Simulation summary

We ran PBEsol on Mo$_{4}$WCoNbTa$_{2}$ in Cm and found that its average distance d$_{avg}$ from W to the 14 nearest atoms is 2.901 Å and its average distance d$_{avg}$ from Co to the 14 nearest atoms is 2.879 Å.